Simulation summary

Crystal	Space group	System	Method	Remark	Result
lead zirconium oxide	#99	-	GGA-PBEsol	-	softest optical mode frequency at q = 0 (negative if unstable) -60.28 1/cm
MnFePtCo	#47	under biaxial strain of -1% in the (100) plane	GGA-PBEsol	-	N(E) within ~0.4 eV of EF 1.174 states/eV per atom; max. atomic spin moment ms 2.641 Bohr magnetons
Ta4NiAl11	C222	-1% biaxial strain in the (001) plane	GGA-PBE	-	N(E) within ~0.4 eV of EF 0.367 states/eV per atom
ordered In0.5Ga0.5As	#156	-	GGA-PBEsol	-	softest optical mode frequency at q = 0 (negative if unstable) 36.33 1/cm
SnSi5Ge6	#115	shear strain of +1.12% between the [110] and [001] directions	GGA-PBEsol	doubtful: the gap is so narrow that the bands may be inverted	CBM effective mass 0.27 m₀
Li2MnN2	#164	uniaxially strained by -1.5% along [1-100]	PET-OMat-S (machine-learned potential)	-	atomic volume 8.4 A^3/atom
Na4IrO4	#87	-3.6% [110] uniaxial strain, lateral dimensions fixed	GGA-PBE	-	magnetization M 0.33 μB/atom
Ni3Zn3Ge2	#6	under biaxial strain of +1.5% in the (001) plane	LDA	-	N(E) within ~0.2 eV of EF 0.404 states/eV per atom